First-principles data

Calculations on the band of the O-H stretch of hydrogen-bonded OH bonded to two Al (the highest in wavenumber of 4 such; one mode per cell) at the reacting site before the step O-H* + O-MoF5* → (O)2MoF4* + HF (earlier: MoF6 binds at O-H and loses F as HF) on hydroxylated α-Al<sub>2</sub>O<sub>3</sub>(0001) surface with 15.3 bridging OH groups per nm² (1.4 nm² surface cell) with DFT-PBEsol (remark: such values missed their lab check in r2SCAN+rVV10) yield a harmonic wavenumber of 3689 cm-1.